Computed values

compound; space group; system; method; remark; formation energy [eV per atom]
NbMoWPt2Si6; P1; P1-ordered, unlike-pair fraction 0%; r2SCAN; -; -0.28
GaBAs2; R3m; -; PET-OMat-S (machine-learned potential); -; 0.03
HfTa3Si2C6; P3m1; -; LDA; doubtful: it includes the strain energy of another functional's geometry; 0.04
Zr2Re2STe7; P3m1; -; rVV10; -; -0.33
Cr2Rh2C; R-3m; -; PBEsol; -; -0.16
ScSb3S3Te3; Pm; -; rev-vdW-DF2; -; -0.57
Ti4NiAl5; P4/mmm; -; vdW-DF-C09; -; -0.47
SnGeSeTe; Pmmm; -; PBEsol; -; -0.20
BaAg2SiS3Se; Cmm2; -; WC; -; -0.97
Rb2NbO3F; I4mm; -; SevenNet-0 (machine-learned potential); -; -2.50
LuAl2Ga6; P6/mmm; -; SevenNet-0 (machine-learned potential); -; -0.16
CFN; I4mm; -; RPA@r2SCAN; -; -0.02